Calculated properties

PBEsol run on V5Mo4 in I4/mmm, (110) surface, 19.3 Å film finished: DOS within ~0.2 eV of EF = 0.921 states/eV per atom